{"formula": "Ra2GeO4 (1 0 0) surface", "sg": "I4/mmm", "case": "10.1 Å thick layer", "xc": "r²SCAN", "ionisation energy [eV]": 3.24}
{"formula": "Ca2CdSb2", "sg": "Pnma", "case": "(010) surface, 6.9 Å film", "xc": "HISS+SOC", "ionisation energy [eV]": 4.35}
{"formula": "PbSbO2I", "sg": "P21/m", "case": "(110) surface, 11.0 Å film", "xc": "PBEsol+D3(BJ)", "ionisation energy [eV]": 5.86}
{"formula": "perovskite LuGaO3 (1 0 0) surface", "sg": "Pnma", "case": "5.5 Å thick layer", "xc": "SOGGA", "ionisation energy [eV]": 5.71}